Computed values

| compound | symmetry | case | lab value | theory | remark | result |
|---|---|---|---|---|---|---|
| FePt₂Ni₈ | No. 12 | - | - | SevenNet-0 (machine-learned potential) | - | shear modulus (Hill average) 47.92 GPa; Young's modulus (Hill average) 134.4 GPa; Poisson's ratio (Hill average) 0.403; longitudinal speed of sound in a polycrystal 5.010 km/s; transverse speed of sound in a polycrystal 2.022 km/s; elastic Debye temperature 299.5 K |
| TcPdO₄ | No. 14 | (001) biaxial strain, ε_∥ = +3%, ε_⊥ = 0 | - | TASK | - | density of states within about 0.4 eV of the Fermi level 0.528 states/eV per atom |
| Ta₄TiVFe₂ | No. 123 | - | - | rMS-RPBEl | doubtful: it includes the strain energy of another functional's geometry | formation energy -0.08 eV per atom |
| double perovskite Sr₂CoNbO₆ | No. 225 | - | - | vdW-DF3-opt2 | without LO-TO splitting | highest zone-center phonon frequency 816 cm⁻¹ |
| Ba₂LaTaO₆ | No. 12 | uniaxial strain ε = -0.5% along [100] | - | mBJ | - | calculated band gap 4.84 eV |
| MgBi2O6 | P42/mnm | -1% biaxial strain in the (001) plane | MgBi2O6 (P42/mnm): band gap 1.8 eV (approximate, n-type conducting) | HSE06 | - | calculated smallest direct gap 1.078 eV; median energy of the optical transitions 7.290 eV |
| Zn₄CdS₃Se₂ | No. 160 | - | - | PET-MAD-S 1.6 (machine-learned potential) | - | volume 18.0 Å³ per atom |
| CdMg₄SeTe₄ | No. 44 | - | - | HSE06 | - | calculated smallest direct gap 2.648 eV; hole mass (harmonic mean over directions) 0.480 m_e |